| Formula | Symmetry | System | Method | Remark | Result |
|---|---|---|---|---|---|
| CeNi2B2C | I4/mmm | (112) surface | r2SCAN | - | surface energy 1.53 J/m² |
| HfO2: monoclinic HfO2 with 1 O and 1 H added, in charge state +1, structure 89bf3c | - | - | r2SCAN | - | energy from the start -0.44 eV |
| Mg–As complex in Al22Ga14N36 | - | - | VASP (PBE+U) | - | level above the valence edge 1.398 eV; barrier to hole capture 0.792 eV; DLTS peak temperature 818 K; radiative electron capture coefficient 0.524 10⁻¹³ cm³/s |
| 3R-gallium selenide | - | - | HSE06+D3 | - | net moment 0.00 μB per atom |
| AgTe3 | P4/mmm, No. 123 | - | r²SCAN+rVV10 | - | net moment 0.00 μB per atom |
| KTlF4 | P4/mmm, No. 123 | - | r2SCAN | - | net moment 0.00 μB per atom |
| (110)-oriented Au2ZrSn surface | Fm-3m, No. 225 | - | r2SCAN | - | work function 4.56 eV |
| CsPtGe2Sb | I4mm, No. 107 | - | r²SCAN+rVV10 | - | net moment 0.00 μB per atom |
| ullmannite-type PdSbS | P2_13, No. 198 | - | r²SCAN+rVV10 | - | volume 20.0 Å³ per atom |
| RbLi2Bi | Pmmn, No. 59 | - | HSE06+D3 | - | calculated least direct gap 0.98 eV; density 4.58 g/cm³; energy above competing phases 32 meV/atom |
| ThGeSe | I4/mmm, No. 139 | - | r²SCAN+rVV10 | - | net moment 0.00 μB per atom |
| Zr2CoAu2 | I4/mmm, No. 139 | - | LDA | - | energy of formation -0.46 eV per atom |
| crystal of CuAlS2 with zinc doping of 10^16 per cm³, thermally annealed at 400 °C following 950 °C growth at anion share 1 and copper share 1 under hydrogen at 10^−2 bar | - | - | VASP (PBEsol) | hydrogen from H2 or its compound with the anion, whichever gives it the lower chemical potential | log10 of the holes per cm³ 20.82; log10 of the compensating charge per cm³ 16.88; log10 of the solubility per cm³ 21.17; supersaturation -1.29 eV |
| ScInSb2O8 | C2/c, No. 15 | - | r2SCAN | - | calculated least direct gap 2.90 eV |
| Na3LuBr6 | P2_1/c, No. 14 | - | HSE06 | - | calculated least direct gap 5.55 eV |
| InGeAsO6 | P312, No. 149 | - | r²SCAN+rVV10 | - | volume 10.4 Å³ per atom |
| AlPO4 molecular sieve with the ATO structure at 4 bar and 315 K | - | - | PBE-D3(BJ) | - | energy above the quartz form 8.06 kJ/mol per T |
| neodymium oxyselenide | I4/mmm, No. 139 | - | r2SCAN | - | shear modulus 29 GPa; Young's modulus 77 GPa |
| ThURhPt3 | P-4m2, No. 115 | - | r2SCAN | - | volume 20.0 Å³ per atom |
| configuration 093488 of the defect formed by adding 2 O and 2 H to α-quartz SiO2 | - | - | Our DFT code (PBEsol) | - | energy from the start 0.10 eV |
| Si: silicon with 3 B added and 2 Si removed, in charge state −1, structure 8c7cc3 | - | - | Our DFT code (PBEsol) | - | energy from the start -0.83 eV |
| matlockite-type strontium fluorobromide | - | - | DD-r²SCANH with spin-orbit coupling | - | excess of the least direct gap over the band gap by DD-r2SCANH 0.00 eV |
| Ta3BeB5 | R32, No. 155 | - | r2SCAN | - | density 11.99 g/cm³; energy above competing phases 19 meV/atom; cohesive energy 7.24 eV/atom; states at Fermi level 0.20 per eV per atom |
| Tl2CdCl4 | C2/c, No. 15 | - | HSE06 | - | calculated band gap 4.23 eV |
| Au/Pd(100) (ε = −2%, T = 320 K, F = 0.15 ML/s) | - | - | VASP (PBE) | - | descent barrier 0.488 eV; log10 of the islands per cm² 12.67; seed left bare at 1 ML 5.21 %; atoms swapped into the seed 0.0 % |
| Ca2MnCoSi2 | P-4m2, No. 115 | no spin | r2SCAN | - | density 3.72 g/cm³; cohesive energy 3.91 eV/atom; states at Fermi level 0.461 per eV per atom |
| MgBeSi | P4/nmm | - | r2SCAN | - | volume 14.9 Å³ per atom |
| (0001)-oriented ZnGaTeI surface | P-3m1, No. 164 | - | r²SCAN+rVV10 | - | semilocal ionisation energy 4.50 eV; semilocal electron affinity 3.26 eV |
| crystal of silicon grown at 450 °C with gallium impurities at a density of 10^17.2 cm⁻³ | - | - | VASP (PBEsol) | - | log10 of the holes per cm³ 17.17; acceptor level 0.0362 eV |
| spinel MgSc2Te4 | - | - | r²SCAN+rVV10 | - | density 4.74 g/cm³; energy above competing phases 8 meV/atom; cohesive energy 4.21 eV/atom |
| UAu2Si2 | I4/mmm, No. 139 | - | r2SCAN | - | energy of formation -0.40 eV per atom |
| ZrAs2O7 | C2/c | - | r2SCAN | - | volume 16.8 Å³ per atom |